DFT results

Q: What does HISS give for interstitial oxygen near the interface between amorphous Al2O3 and the underlying amorphous InGa3Zn2O8 (1.6 Å into the amorphous InGa3Zn2O8 from interface 2, bonded to 1 O at charge +2, bonded to 2 Ga + 1 Zn at charge -2) (remark: one site in one model; includes a wider rearrangement of the stack; the same calculation in HSE06 missed its lab check)?
A: The transition level above valence band of amorphous InGa3Zn2O8 (0/-2) is 2.32 eV.

Q: What does HISS give for interstitial hydrogen near the interface between amorphous HfO2 and the underlying amorphous InGa3Zn2O8 (1.4 Å into the amorphous InGa3Zn2O8 from interface 1, bonded to 1 O at charge +1, bonded to 1 In + 1 Zn at charge -1) (remark: one site in one model; a metastable level in HSE06; includes a wider rearrangement of the stack; the same calculation in HSE06 missed its lab check)?
A: The transition level above valence band of amorphous InGa3Zn2O8 (0/-1) is 2.23 eV.